Crystal  Space group  Case  Functional  Electron affinity [eV]
As2 Mg2 Sr1(11-20) surface  P-3m1, #164  thickness t = 13.2 Å  LDA  3.33
Ag2 Se1(010) surface  Pnma, #62  thickness t = 4.8 Å  PBEsol  3.67
As1 Ga1 In4 P4(100) surface  Imm2, #44  thickness t = 8.2 Å  r2SCAN+D3(BJ)  3.88
Ca1 P2 Zr1(11-20) surface  R3m, #160  thickness t = 7.6 Å  LDA  3.99
α-ZrNCl  Pmmn, #59  2D sheet, thickness 1 layer  r2SCAN+rVV10  4.50
Cd1 Pb4 S5(001) surface  I4/m, #87  thickness t = 8.8 Å  HSE06  3.13
Pb4 S1 Se3(010) surface  C2/m, #12  thickness t = 4.3 Å  PBEsol  3.24
H4NBr phase III  -  2D sheet, thickness 1 layer  HSE06+D3  1.95